Crystal & Symmetry & Case & Functional & Remark & Result & measured \\
\hline
trigonal Ta2NbC3 & P-3m1 & W_Nb center, substitution level 1/4 & DFT (r2SCAN) & - & substitution energy E_sub 1.8 eV & - \\
CaS & F-43m & Se substituting for S, 1 in 16 & HSE06@PBE & - & computed largest gap near E_F 4.281 eV; computed energy gap between occupied and unoccupied states 4.281 eV & undoped CaS (Fm-3m): band gap = 4.4 eV (indirect) \\
monoclinic Zn2InAl3O8 & Cm & Au_Zn center (site 2 of 2), substitution level 1/4 & r²SCAN+D3(BJ)-ATM & doubtful: it includes the strain energy of another functional's geometry & substitution energy E_sub 5.2 eV & - \\
rock-salt VC & Fm-3m & (0 0 1) surface, 8.2 Å slab & DFT (LDA) & doubtful: it includes the strain energy of another functional's geometry & surface energy γ 1.7 J m⁻² & VC (Fm-3m): mean surface energy = 1.35 J/m² \\
rhombohedral MgCdSe2 & R-3m & (11-20) surface, 3.9 Å slab & DFT (PBEsol) & - & CBM depth below vacuum 4.1 eV & - \\
tetragonal MgHgS2 & P4/mmm & (1 1 0) surface, 16.3 Å slab & DFT (PBE) & - & surface energy γ 0.2 J m⁻² & - \\
FeTe2 & - & thin film exposing the (010) face, around 9 angstroms thick, outermost tellurium swapped out for sulfur & DFT (LDA) & - & work function φ 5.1 eV & - \\
NaCl & - & Se_Cl center, substitution level 1/16 & PBE+D3 & doubtful: it includes the strain energy of another functional's geometry & substitution energy E_sub 3.7 eV & - \\
fluorite-type LaH2 & - & - & WC & - & density of states within about 0.2 eV of the Fermi energy 0.307 states/eV per atom; mean Fermi speed 5.257 10⁵ m/s & - \\
rhombohedral ZrTiC2 & R-3m & Hf_Zr center, substitution level 1/7 & DFT (PBEsol) & - & density of states within about 0.4 eV of the Fermi energy 0.170 states/eV per atom & - \\
Sn2GeSTe2 & P3m1 & (11-20) surface, 4.2 Å film & DFT (PBEsol) & - & CBM depth below vacuum 3.8 eV & - \\
rhombohedral BaTiO3 & R3m & neutral Ti vacancy, under +1.2% of biaxial strain in the (0001) plane, 35-atom cell, from the pure elements & DFT (PBE) & - & defect formation enthalpy ΔH_f 13.5 eV & - \\